compound, case, functional, remark, activation enthalpy ΔH‡ at 298 K for the triplet pathway from isolated reactants [kJ/mol]
gas-phase abstraction Rh(Me-amd)(CO)₂ + O → Rh(CH₃NC(CH₂)NCH₃)(CO)₂ + OH, "Me-amd: N,N'-dimethylacetamidinate", PW6B95-D3(BJ)//ωB97X-D3(BJ), the same calculation in ωB97M-V missed its lab check on activation energies; the saddle lies below the separated products, -36.1